{"formula": "cadmium germanium nitride (CdGeN2)", "sg": "I-42d, tetragonal", "case": "light: 520, lifetime: 1, gap: HSE06, bands: semilocal, hole mobility: 8", "xc": "HSE06, with r2SCAN's spin-orbit correction", "remark": "with an input set by hand", "calculated absorber band gap in the cell [eV]": 2.07}
{"formula": "RuSbTe4", "sg": "Pca21", "xc": "r2SCAN+rVV10", "volume per atom [Å³/atom]": 27.5}
{"formula": "Zr2FeZn", "sg": "Fm-3m", "xc": "r²SCAN", "compression modulus [GPa]": 115}
{"formula": "Ni11Ir", "sg": "P-3m1, trigonal", "case": "u: 3.0, double counting: fixed, bands: r2scan, kelvin: 600", "xc": "r2SCAN+DMFT at 600 K with U = 3 eV and a fixed double counting, paramagnetic", "DMFT-calculated electronic gap of the paramagnet [eV]": 0.0, "correlation-induced mass enhancement calculated with DMFT": 1.21, "largest persistent on-site moment along one axis in the paramagnetic DMFT solution [μ_B]": 0.22, "maximum instantaneous local moment along a single axis (DMFT) [μ_B]": 1.04}
{"formula": "Y3SnAs2", "sg": "P-3m1, trigonal", "xc": "r²SCAN", "density ρ [g cm⁻³]": 5.63, "energy above the convex hull of competing phases [meV atom⁻¹]": 54, "cohesive energy per atom [eV atom⁻¹]": 5.00, "D(EF) [per eV per atom]": 0.23}
{"formula": "CuPdTe3", "sg": "P-3m1", "xc": "r2SCAN+rVV10", "density ρ [g cm⁻³]": 7.57, "energy above the convex hull of competing phases [meV atom⁻¹]": 5, "cohesive energy per atom [eV atom⁻¹]": 3.45, "D(EF) [per eV per atom]": 0.43}
{"formula": "VWO4", "sg": "Pbcn, orthorhombic", "xc": "r²SCAN", "compression modulus [GPa]": 237}
{"formula": "Fr6Te2S", "sg": "I4/mmm, tetragonal", "xc": "r2SCAN+rVV10", "shear modulus G [GPa]": 4, "E-modulus [GPa]": 11}
{"formula": "AgZnAlO3", "sg": "Cm, monoclinic", "xc": "r²SCAN", "volume per atom [Å³/atom]": 11.5}
{"formula": "V8Cr4Ni3Si", "sg": "Cmmm, orthorhombic", "xc": "r²SCAN", "formation enthalpy [eV atom⁻¹]": -0.16}
{"formula": "Bi2CuAlS5", "sg": "Cmc21, orthorhombic", "xc": "r2SCAN+rVV10", "density ρ [g cm⁻³]": 5.61, "energy above the convex hull of competing phases [meV atom⁻¹]": 38, "cohesive energy per atom [eV atom⁻¹]": 3.79}
{"formula": "Ti3CrC", "sg": "C2/m, monoclinic", "xc": "r²SCAN", "formation enthalpy [eV atom⁻¹]": -0.40}
{"formula": "MoMn2C2", "sg": "Cmcm, orthorhombic", "xc": "r²SCAN", "density ρ [g cm⁻³]": 7.35, "energy above the convex hull of competing phases [meV atom⁻¹]": 164, "cohesive energy per atom [eV atom⁻¹]": 5.41, "D(EF) [per eV per atom]": 0.31}
{"formula": "Tl2Ti4O9", "sg": "C2/m, monoclinic", "xc": "r2SCAN+rVV10", "net magnetic moment μ [μB/atom]": 0.00}
{"formula": "BaCu2Te2(103) slab", "sg": "I4/mmm, tetragonal", "xc": "r2SCAN+rVV10", "VBM depth below vacuum [eV]": 3.95}
{"formula": "YCoSi", "sg": "P63/mmc", "xc": "r²SCAN", "formation enthalpy [eV atom⁻¹]": -0.57}
{"formula": "MgV2Se4", "sg": "C2/c, monoclinic", "xc": "r2SCAN+rVV10", "net magnetic moment μ [μB/atom]": 0.57}
{"formula": "La2CdS4", "sg": "I-42d, tetragonal", "measured": "La2CdS4 (Th3P4 type, I-43d): density 5.12 g/cm³ (experimental density)", "xc": "r²SCAN", "density ρ [g cm⁻³]": 5.17, "cohesive energy per atom [eV atom⁻¹]": 4.91}
{"formula": "Li6Tc3N6HF2", "sg": "P63/mmc", "case": "(0001) surface", "xc": "r²SCAN", "surface formation energy [J/m²]": 1.19}
{"formula": "RhNbF8", "sg": "P2221, orthorhombic", "xc": "r2SCAN+rVV10", "volume per atom [Å³/atom]": 12.3}
{"formula": "Zr3CO4", "sg": "P21/m, monoclinic", "xc": "r2SCAN+rVV10", "volume per atom [Å³/atom]": 12.0}
{"formula": "ZrRu2O6", "sg": "Pnnm", "xc": "r²SCAN", "maximum local moment m_max [μ_B]": 0.98, "magnetic polarization J [T]": 0.00, "energy advantage of parallel spin alignment over the best alternative arrangement [meV per magnetic atom]": -119}
{"formula": "manganese disilicide (MnSi2)", "sg": "P4/mmm, tetragonal", "case": "double counting: fixed, bands: r2scan, kelvin: 600", "xc": "r2SCAN+DMFT at 600 K with a fixed double counting", "magnetic-ion contribution to the states at the poorer edge of the DMFT gap (0 if there is no gap or a wide band sets it) [%]": 0.00}
{"formula": "SrLa3SbSe4", "sg": "R3, rhombohedral", "xc": "r²SCAN", "formation enthalpy [eV atom⁻¹]": -2.11}
{"formula": "BaZnSb2O5", "sg": "C2/c", "xc": "r²SCAN", "calculated smallest direct gap [eV]": 2.06}
{"formula": "Au5BO4", "sg": "P2/c, monoclinic", "xc": "r2SCAN+rVV10", "formation enthalpy [eV atom⁻¹]": -0.64}
{"formula": "NbFe2C2", "sg": "P-3m1", "case": "(11-1) surface", "xc": "r²SCAN", "surface formation energy [J/m²]": 1.78}
{"formula": "calcium ferrite-type NaV2O4", "xc": "r²SCAN", "compression modulus [GPa]": 168}
{"formula": "Re4Os5B", "sg": "P2/m", "xc": "r²SCAN", "density ρ [g cm⁻³]": 21.03, "energy above the convex hull of competing phases [meV atom⁻¹]": 19, "cohesive energy per atom [eV atom⁻¹]": 7.72, "D(EF) [per eV per atom]": 0.54}
{"formula": "LaBN2", "sg": "P-1, triclinic", "xc": "an optimally tuned hybrid with spin-orbit coupling", "calculated band-gap energy [eV]": 3.33}
{"formula": "Mo3O8", "sg": "C2/m, monoclinic", "xc": "r2SCAN+U", "shear modulus G [GPa]": 14, "E-modulus [GPa]": 35}
{"formula": "Cd5InSb2As3", "sg": "Cc", "xc": "r²SCAN", "electronic contribution to the dielectric constant from r2SCAN": 19.99}